At the r2SCAN+D3(BJ) level, a (11-20) slab of ordered Ga0.6Al0.4P (R3m) (d_slab = 5.8 Å) (remark: doubtful: it includes the strain energy of another functional's geometry) shows a surface energy per unit area of 1.17 J/m².
At the DFT (r2SCAN) level, the (001) surface of CrSi (P213) (4.5 Å film) (remark: doubtful: it includes the strain energy of another functional's geometry) shows a surface energy per unit area of 1.85 J/m².